Calculated properties

ordered In0.25Ga0.5Al0.25As (Cm, No. 8) by GGA-PBE → average As-site bond length (4 nearest neighbors) 2.536 Å